{"compound": "amorphous Ga-Zn oxide (Ga:Zn = 1:1)", "system": "nearest metal to an H on metal at an O vacancy holding one H (charge -1; with two electrons trapped on metals)", "method": "r2SCAN ΔSCF", "remark": "not checked against measurements; a learned potential made the glass; some sites may ionize in a larger cell; some sites include a lasting rearrangement of the glass", "1σ scatter in ΔEB(Ga 2p) over 11 sites where the atom is Ga [eV]": 0.31}